When Ba2SrSiO5 (space group I4/mcm) is calculated with r2SCAN+D3(BJ), the mean electronic relative permittivity is 3.482, the long-wavelength refractive index (mean over directions) is 1.866 and the birefringence (extraordinary less ordinary index) is -0.031. We ran DFT (r2SCAN) on YMn2Ga2C (space group P4/mmm) and found that its lattice constant a is 4.024 Å, its lattice constant c is 5.541 Å, its density is 6.482 g/cm³, its mean distance to the nearest neighbour is 2.279 Å, its shortest distance from Y to its first shell of neighbours is 2.770 Å and its longest distance from Y to its first shell of neighbours is 3.424 Å. We ran PET-MAD-S 1.6 (machine-learned potential) on FrLiHgTeSe (space group C2221) and found that its volume is 33 Å³/atom. We ran DFT (PBEsol) on Mg2Zn2CdS2Te3 (space group Cm) (remark: doubtful) and found that its mean electronic relative permittivity is 6.804 and its long-wavelength refractive index (mean over directions) is 2.608. We ran PET-OMAD-S (machine-learned potential) on Pb2Mg2S3Se (space group R-3m) and found that its lowest optical phonon at the zone centre (negative if imaginary) is 47.63 cm⁻¹. We ran HSEsol on MgScNO (space group P4/mmm) (under an applied pressure of 2.5 GPa) and found that its volume is 10 Å³/atom. We ran SevenNet-0 (machine-learned potential) on In3AlSb2As2 (space group C2) and found that its lowest optical phonon at the zone centre (negative if imaginary) is 51.92 cm⁻¹. We ran DFT (LDA) on TaMoS3Te (space group P3m1) and found that its calculated band gap is 0.0 eV.